crystal & symmetry & case & method & remark & electron work function [eV] \\
\hline
(001) SrYO surface & C2/m, monoclinic & 7.8 Å film & GAM & - & 2.60 \\
UMoC2 & Pnma & (100) surface, 11.2 Å film & DFT-r2SCAN & - & 3.75 \\
(100) AuAg4Al surface & Cmmm, orthorhombic & 7.8 Å film & HSE03 & - & 4.33 \\
MnSeTe & P3m1, trigonal & 2D form, 2 layers & r2SCAN+rVV10 & doubtful & 4.83 \\
Cu2SnTe3 & Imm2 & (100) surface, 8.6 Å film & DFT (LDA) & - & 5.19 \\
TaWMo & - & (100) surface slab, about 13 Å thick, with Ti for the outermost Mo & DFT-PBEsol & - & 3.95 \\
(010) RuCo2Ni2Al5 surface & Amm2, orthorhombic & 4.0 Å film & DFT-r2SCAN & doubtful & 4.67 \\
(11-20) Ba2NiCu surface & R3m, rhombohedral & 4.3 Å film & r2SCAN+rVV10 & - & 2.51 \\
Co3Pt4Ni2 & C2/m & (100) surface, 7.8 Å film & DFT-r2SCAN & - & 4.51 \\
Ta4WRu & - & (110) surface slab, about 9 Å thick, with Fe for the outermost Ru & DFT-HSE06 & - & 4.69 \\
CaYSeS & R3m & (11-20) surface, 5.9 Å film & TM & - & 2.57 \\
(001) Ag2Cu7 surface & Immm, orthorhombic & 12.5 Å film & DFT-r2SCAN & - & 4.14 \\
Pt4AuCu & P4/mmm & (110) surface, 9.8 Å film & AM05 & - & 5.40 \\
(100) Ta2Mo9 surface & P-1, triclinic & 15.5 Å film & DFT (LDA) & - & 4.36 \\
Sc2Bi2Sb2Te9 & - & neutral antisite Sb on the Te sublattice (site 8 of 9) in a sheet, 30-atom cell & DFT-PBEsol & doubtful & 5.20 \\
(110) Ta8Ru surface & I4/mmm, tetragonal & 13.8 Å film & HISS & - & 5.09 \\
CN & - & (010) surface slab, about 11 Å thick, with Ge for the outermost C & DFT-PBEsol & - & 4.87 \\
Ca4LaSe5 & I4/mmm & (001) surface, 14.8 Å film & DFT-HSE06 & - & 2.45 \\
Ca6O5F & C2/m & (010) surface, 10.1 Å film & DFT-r2SCAN & - & 3.05 \\
Pt3GeBi5 & - & (10-10) surface slab, about 11 Å thick (on the ordered crystal's own axes), with Sb for the outermost Bi & DFT (LDA) & - & 4.77 \\
(110) Y3Co2Ni surface & P4/mmm, tetragonal & 7.0 Å film & r2SCAN+rVV10 & - & 3.69 \\
(11-20) Ti2PBi surface & P6_3/mmc, hexagonal & 5.4 Å film & DFT-HSE06 & - & 4.36 \\
(11-20) HgAsP surface & R3m, rhombohedral & 20.3 Å film & DFT-HSE06 & doubtful: the cells may differ in a second way, such as a distortion that only some of them made, so their differences needn't come from the stated change & 4.92 \\
WMo2CrN4 & P-6m2 & (11-20) surface, 5.6 Å film & HSE03+SOC & - & 4.45 \\